MgLaCu<sub>2</sub> [Fm-3m, cubic] (ε<sub>biax</sub> = +3.6% in the (111) plane, all other strains zero) was studied in optB88-vdW (remark: doubtful: the result may have an error that comes from the set-up or the analysis; without LO-TO splitting), where its highest zone-center phonon frequency equals 235 cm⁻¹. Within HSE06, PdB<sub>4</sub> [R-3m, rhombohedral] is found to have a density of states within about 0.2 eV of the Fermi level of 0.086 states/eV per atom. Within WC, Mg<sub>2</sub>Hg<sub>2</sub>SSe<sub>3</sub> [P3m1, trigonal] (-1% (10-10) biaxial strain) (remark: doubtful: the gap is so narrow that the bands may be crossed or inverted) is found to have a calculated band gap of 0.03 eV. ZrIrCoAl [F-43m, cubic] (+1.2% (001) biaxial strain) was studied in HSE06 (remark: without LO-TO splitting), where its highest zone-center phonon frequency equals 287 cm⁻¹. NaScS<sub>2</sub> [R3m, rhombohedral] was studied in r2SCAN, where its mean electron effective mass equals 0.89 electron masses. Within GFN1-xTB (tight binding), Cu<sub>2</sub>HgBr<sub>2</sub>I<sub>2</sub> [P1, triclinic] is found to have a lowest optical phonon at the zone centre (negative if imaginary) of 49.43 cm⁻¹. CuNiGe<sub>3</sub>O<sub>8</sub> [Cm, monoclinic] (-0.75% (100) biaxial strain) was studied in HISS, where its net magnetic moment equals 0.23 μB per atom. Within r2SCAN, Rb<sub>2</sub>Li<sub>2</sub>CaZnSe<sub>4</sub> [C222, orthorhombic] (+1.12% shear deformation between [010] and [001]) is found to have a mean distance to the nearest neighbour of 2.768 Å, a shortest distance from Se to its first shell of neighbours of 2.497 Å and a longest distance from Se to its first shell of neighbours of 2.777 Å. ScTiFe<sub>2</sub>Re<sub>2</sub> [Imm2, orthorhombic] was studied in LDA, where its net magnetic moment equals 0.46 μB per atom. Within LDA, HfRh<sub>2</sub>Zn [Fm-3m, cubic] (cell parameters taken from HfAu<sub>2</sub>Zn) is found to have a calculated band gap of 0.00 eV. Ta<sub>3</sub>Mo<sub>5</sub> [P4/mmm, tetragonal] was studied in HSE12s+SOC, where its density of states within about 0.2 eV of the Fermi level equals 0.434 states/eV per atom. WPt [Pmma, orthorhombic] was studied in MACE-MPA-0 (machine-learned potential), where its bulk modulus equals 322 GPa.